DFT results

Compound & Space group & Functional & Result \\
\hline
Sr2Ru2Si2C & C2/m, No. 12 & r2SCAN & (ρλ)_max (worst transport axis) 53.9 ×10⁻¹⁶ Ω m² \\
La-Co-Ga-Sn compound La2CoGa4Sn2 & I4/mmm, No. 139 & r2SCAN & (ρλ)_max (worst transport axis) 27.5 ×10⁻¹⁶ Ω m² \\
Nb10Ge6N & P-31m, No. 162 & r2SCAN & (ρλ)_max (worst transport axis) 19.0 ×10⁻¹⁶ Ω m² \\
Sr-Ca-Ag compound Sr2Ca3Ag4 & P2_1/c, No. 14 & r2SCAN & (ρλ)_max (worst transport axis) 31.0 ×10⁻¹⁶ Ω m² \\
Li4Cd & C2/m & r2SCAN & (ρλ)_max (worst transport axis) 11.2 ×10⁻¹⁶ Ω m² \\
Zr5Ge2Bi2 & Cmce, No. 64 & r2SCAN & (ρλ)_max (worst transport axis) 38.0 ×10⁻¹⁶ Ω m² \\
Y-Ir-In compound YIrIn4 & Pmma, No. 51 & r2SCAN & (ρλ)_max (worst transport axis) 47.2 ×10⁻¹⁶ Ω m² \\
manganese phosphide (Mn2P) & Pnma, No. 62 & r2SCAN & (ρλ)_max (worst transport axis) 37.0 ×10⁻¹⁶ Ω m²; current spin polarisation P -3 % \\
TiVCr & Imma & r2SCAN & (ρλ)_max (worst transport axis) 10.1 ×10⁻¹⁶ Ω m² \\
Sc-Ir-Pt compound Sc6IrPt5 & Cmmm, No. 65 & r2SCAN & (ρλ)_max (worst transport axis) 9.05 ×10⁻¹⁶ Ω m² \\
Mg-Pd-Pt compound Mg4Pd2Pt & R-3m, No. 166 & r2SCAN & (ρλ)_max (worst transport axis) 12.0 ×10⁻¹⁶ Ω m² \\
Y3Sc7Ni4 & C2/m & r2SCAN & (ρλ)_max (worst transport axis) 55.8 ×10⁻¹⁶ Ω m² \\
Ba3Ag9Zn2 & Immm & r2SCAN & (ρλ)_max (worst transport axis) 38.6 ×10⁻¹⁶ Ω m² \\
lanthanum nickel germanide (LaNi6Ge4) & P-6m2, No. 187 & r2SCAN & (ρλ)_max (worst transport axis) 21.6 ×10⁻¹⁶ Ω m² \\
francium osmium oxide (Fr3Os2O8) & R-3m, No. 166 & r2SCAN & (ρλ)_max (worst transport axis) 142 ×10⁻¹⁶ Ω m²; current spin polarisation P 100 % \\
scandium titanium tantalum carbide (ScTiTa2C4) & P2/m, No. 10 & r2SCAN & (ρλ)_max (worst transport axis) 14.0 ×10⁻¹⁶ Ω m² \\
platinum tin phosphide (Pt5SnP) & P4/mmm, No. 123 & r2SCAN & (ρλ)_max (worst transport axis) 19.9 ×10⁻¹⁶ Ω m² \\
scandium nickel arsenide (Sc3Ni4As4) & Pm, No. 6 & r2SCAN & (ρλ)_max (worst transport axis) 37.2 ×10⁻¹⁶ Ω m² \\
lanthanum zinc silicide (LaZnSi) & I-4m2, No. 119 & r2SCAN & (ρλ)_max (worst transport axis) 25.5 ×10⁻¹⁶ Ω m²; current spin polarisation P 1 % \\
La5Si3O & I4/mcm, No. 140 & r2SCAN & (ρλ)_max (worst transport axis) 70.7 ×10⁻¹⁶ Ω m²; current spin polarisation P 17 % \\
scandium nickel palladium silicide (ScNiPdSi3) & I4/mmm, No. 139 & r2SCAN & (ρλ)_max (worst transport axis) 74.4 ×10⁻¹⁶ Ω m² \\
rhodium germanide (RhGe2) & C2/m, No. 12 & r2SCAN & (ρλ)_max (worst transport axis) 39.1 ×10⁻¹⁶ Ω m² \\
rubidium mercury tin telluride (RbHgSnTe3) & Cmcm, No. 63 & r²SCAN+rVV10 & (ρλ)_max (worst transport axis) 84.6 ×10⁻¹⁶ Ω m² \\
YScRh2 & P4/mmm & r2SCAN & (ρλ)_max (worst transport axis) 17.7 ×10⁻¹⁶ Ω m² \\
La-Rh-Ga compound La2RhGa2 & C2/m, No. 12 & r2SCAN & (ρλ)_max (worst transport axis) 40.3 ×10⁻¹⁶ Ω m² \\
scandium magnesium carbide (Sc3MgC) & C2/m, No. 12 & r2SCAN & (ρλ)_max (worst transport axis) 42.4 ×10⁻¹⁶ Ω m²; current spin polarisation P -29 % \\
BaAu2Sn & R-3m & r2SCAN & (ρλ)_max (worst transport axis) 131 ×10⁻¹⁶ Ω m² \\
YRhCu & P-6m2 & r2SCAN & (ρλ)_max (worst transport axis) 19.2 ×10⁻¹⁶ Ω m² \\
Ni7InP2 & I4/mmm & r2SCAN & (ρλ)_max (worst transport axis) 15.2 ×10⁻¹⁶ Ω m² \\
barium aluminum iodide (Ba5AlI5) & C2/m, No. 12 & r²SCAN+rVV10 & (ρλ)_max (worst transport axis) 228 ×10⁻¹⁶ Ω m² \\
Sc-Au-Al compound Sc2Au2Al & P4/mbm, No. 127 & r2SCAN & (ρλ)_max (worst transport axis) 21.2 ×10⁻¹⁶ Ω m² \\
lanthanum magnesium germanide (La12MgGe5) & Immm, No. 71 & r2SCAN & (ρλ)_max (worst transport axis) 56.3 ×10⁻¹⁶ Ω m²; current spin polarisation P -12 % \\